First-principles data

Crystal; Space group; System; Functional; Remark; Result
La3SbO3; C2/m; -; r2SCAN with spin–orbit coupling; The undoped crystal's own electrons and holes change the coefficient by 10 μV/K or more up to 10¹⁸ per cm³ at 900 K, and the second set's often at heavier doping and lower temperature too. Those values hang on the gap, and on giving electrons and holes the same relaxation time. r2SCAN usually makes a gap too narrow. HSE06 gives these bands a gap of 1.26 eV; "undoped carriers of each sign (600 K) 1.9e+16 per cm³; undoped carriers of each sign (900 K) 9.1e+17 per cm³"
InMn₂AgTe₄; I-42m; temp. 300 K; r2SCAN+rVV10; -; "lattice thermal conductivity within one 100 nm grain (a) 1.4 W/(m K); lattice thermal conductivity within one 100 nm grain (b) 1.4 W/(m K); lattice thermal conductivity within one 100 nm grain (c) 1.3 W/(m K)"